Simulation summary

Within optB88-vdW//rev-vdW-DF2, the reaction Ir(MeCp)(chd)* → Ir(cyclo[CH2CHCHCHCHCH])(MeCp)* + H* on Ir(211) precovered with 7.7 O per nm² (1.82 nm² cell, chd: 1,3-cyclohexadiene) (remark: the same calculation in rev-vdW-DF2 missed its lab check on clean surfaces' barriers; the barrier may be far too high, as the path may not begin at the reactant's lowest pose) is found to have a TS energy vs. gas-phase reactant of -1.00 eV.